Calculated properties

## V_C near the interface of SiO2 on the 4H polytype of SiC, (1-100) face, on the 4H-SiC side, 5.6 Å from interface 1, site with 4 Si nearest neighbors
r²SCAN results
remark: one site in one model; shallow levels aren't counted
stable charge with the Fermi level at the CBM of 4H-SiC: -2 e

## elemental silicon (Si), nickel–zinc defect pair (Ni(i)–Zn(Si)), charge -1, spin 1/2, about Cs symmetry, nucleus: Si with 4 Si at 2.36 Å, 8.01 Å from the atom with the most spin, mean of 2 alike
DD-PBE0 on HSE06 geometries results
net spin on the atom (in its Voronoi cell): 0.012 electrons